Simulation summary

Sr2HfPtO6 (C2/m) (+1.5% biaxial strain in the (001) plane) was studied in SOGGA11-X, where its calculated band-gap energy equals 5.8 eV.
TiWGeSi3 (No. 5) was studied in AM05 (remark: doubtful: it includes the strain energy of another functional's geometry), where its ΔHf equals -0.5 eV/atom.
Al2Se5 (No. 87) (-2% [100] uniaxial strain) was studied in GW (G0W0@HSE06), where its calculated band-gap energy equals 2.7 eV.
InGaAs2 (Cm) (on the lattice of InGaSb2) was studied in r2SCAN, where its lowest Γ-point phonon frequency excluding acoustic modes (imaginary reported as negative) equals 52.82 1/cm.